DFT results

According to HSE06 on r2SCAN geometries, ZnO (P63mc) with Al on 6.25% of the Zn sites (2.6×10²¹ cm⁻³) (periodic array of neutral dopants, at the undoped r2SCAN lattice, no spin-orbit coupling) (remark: not checked against measurements) has a number of free electrons per dopant of 1 and a calculated band gap of the undoped host of 2.514 eV. At the TASK on r2SCAN geometries level, zirconium-doped R3m InGaZnO4 with a dopant concentration of 3.1×10²¹ cm⁻³ (25% of the gallium sites) (non-SOC calculation, crystal with distinct Ga and Zn layers, ordered array of charge-neutral dopants, undoped lattice constants from r2SCAN) (remark: not checked against measurements) shows a number of free electrons per dopant of 1. At the LAK on r2SCAN geometries level, cubic SiC (3C, F-43m) with 3.7% of the carbon atoms replaced by phosphorus (1.8×10²¹ cm⁻³) (periodic neutral impurities, r2SCAN lattice of the undoped host, spin-orbit coupling neglected) (remark: not checked against measurements) shows a number of free electrons per dopant of 1. According to LAK on r2SCAN geometries, aluminum-doped R3m InGaZnO4 with a dopant concentration of 3.1×10²¹ cm⁻³ (25% of the zinc sites) (non-SOC calculation, crystal with distinct Ga and Zn layers, ordered array of charge-neutral dopants, undoped lattice constants from r2SCAN) (remark: not checked against measurements) has a number of free electrons per dopant of 1. According to TASK on r2SCAN geometries, substitutional Ge_(1−x)As_x (Fd-3m, x = 3.12%, [As] = 1.4×10²¹ cm⁻³) (neutral dopants arranged periodically, fixed undoped r2SCAN cell, without spin-orbit interaction, Ec evaluated at L) (remark: not checked against measurements) has a number of free electrons per dopant of 1. According to TASK on r2SCAN geometries, B-doped ZnO (P63mc, 2.78% of Zn sites substituted, 1.2×10²¹ cm⁻³) (periodic neutral impurities, r2SCAN lattice of the undoped host, spin-orbit coupling neglected) (remark: not checked against measurements) has a number of free electrons per dopant of 1. According to TASK on r2SCAN geometries, O-doped GaN (P63mc, 2.78% of N sites substituted, 1.2×10²¹ cm⁻³) (periodic neutral impurities, r2SCAN lattice of the undoped host, spin-orbit coupling neglected) (remark: not checked against measurements) has a number of free electrons per dopant of 1. According to TASK on r2SCAN geometries, Si (Fd-3m) doped with 1.56 at.% substitutional Bi (7.7×10²⁰ cm⁻³) (periodic neutral impurities, r2SCAN lattice of the undoped host, spin-orbit coupling neglected) (remark: not checked against measurements) has a number of free electrons per dopant of 1.